First-principles data

DFT (r2SCAN) predicts that ThGeO4 (space group I41/a) (at 300 K) has a lattice thermal conductivity of 8.7 W/(m K), an isotopically pure lattice thermal conductivity of 8.7 W/(m K), a lattice thermal conductivity in 100 nm grains of 5.1 W/(m K), a lattice thermal diffusivity of 3.5 mm²/s, an isochoric heat capacity of 2.47 MJ/(m³ K) and a heat capacity weighted anharmonic linewidth percent of frequency of 1.2. r2SCAN+U gives InMnO3 (space group P63cm) (at 300 K) a lattice thermal conductivity (a) of 5.0 W/(m K), a lattice thermal conductivity (b) of 5.0 W/(m K) and a lattice thermal conductivity (c) of 7.6 W/(m K). DFT (r2SCAN) gives Mg2GaCr3S8 (space group R-3m) (at 300 K) a lattice thermal conductivity (a) of 11 W/(m K), a lattice thermal conductivity (b) of 11 W/(m K) and a lattice thermal conductivity (c) of 10 W/(m K). r2SCAN+U gives CrTaO4 (space group I41md) (at 300 K) a lattice thermal conductivity of 16 W/(m K), an isotopically pure lattice thermal conductivity of 16 W/(m K), a lattice thermal conductivity in 100 nm grains of 8.2 W/(m K), a lattice thermal diffusivity of 5.6 mm²/s, an isochoric heat capacity of 2.78 MJ/(m³ K) and a heat capacity weighted anharmonic linewidth percent of frequency of 1.2. DFT (r2SCAN) predicts that FeAl2Se3S (space group P1) (at 600 K) has a lattice thermal conductivity (a) of 3.0 W/(m K), a lattice thermal conductivity (b) of 3.1 W/(m K) and a lattice thermal conductivity (c) of 3.5 W/(m K). DFT (r2SCAN) gives BaCa2F6 (space group C2/m) (at 300 K) a lattice thermal conductivity of 1.7 W/(m K), an isotopically pure lattice thermal conductivity of 1.7 W/(m K), a lattice thermal conductivity in 100 nm grains of 1.4 W/(m K), a lattice thermal diffusivity of 0.87 mm²/s, an isochoric heat capacity of 1.92 MJ/(m³ K) and a heat capacity weighted anharmonic linewidth percent of frequency of 7.9. DFT (r2SCAN) predicts that MgAs2 (space group I4122) (at 300 K) has a lattice thermal conductivity of 7.2 W/(m K), an isotopically pure lattice thermal conductivity of 7.3 W/(m K), a lattice thermal conductivity in 100 nm grains of 4.1 W/(m K), a lattice thermal diffusivity of 4.5 mm²/s, an isochoric heat capacity of 1.59 MJ/(m³ K) and a heat capacity weighted anharmonic linewidth percent of frequency of 0.82. DFT (r2SCAN) gives BiIrO6Sc (space group P-31c) (at 600 K) a lattice thermal conductivity (a) of 1.4 W/(m K), a lattice thermal conductivity (b) of 1.4 W/(m K) and a lattice thermal conductivity (c) of 1.3 W/(m K).